AsFeOSr (#36) / r2SCAN meta-GGA / formation energy -1.48 eV per atom
AuRe4Ta6 (#139) / r2SCAN meta-GGA / formation energy -0.35 eV per atom
In22Nb9Si4 (#127), non-spin-polarized / r2SCAN meta-GGA / formation energy -0.17 eV per atom
Au2MoO6Ru (#7) / r2SCAN meta-GGA / formation energy -1.10 eV per atom